Simulation summary

compound, symmetry, case, method, remark, maximum spin magnetic moment on a single atom [Bohr magnetons], expt.
triclinic WV₃O₈, #1, constrained to the Hf₃WO₈ lattice, HSE03, -, 1.488, -
orthorhombic MnSeO₄, #62, -, rev-vdW-DF2, not the ground state, 4.418, "ordered moment 4.95 μB (β, ZnSO4 type, for Mn, 5 K, neutron diffraction)"